{"compound": "MgCdZn3Te5", "space_group": "Cm", "system": "(010) surface, 6.6 Å film", "method": "GGA-PBEsol", "electron affinity [eV]": 3.70}
{"compound": "ordered MoS1.4Se0.2Te0.4", "system": "isolated sheet", "method": "GGA-PBEsol", "remark": "doubtful", "electron affinity [eV]": 3.96}
{"compound": "ZrPt4S5Se5", "space_group": "No. 8", "system": "isolated sheet, 1 layer", "method": "SCAN+rVV10", "remark": "doubtful", "electron affinity [eV]": 4.77}
{"compound": "Cs2PdTeO6 (11-20)", "space_group": "No. 164", "system": "9.6 Å film", "method": "r2SCAN meta-GGA", "electron affinity [eV]": 4.50}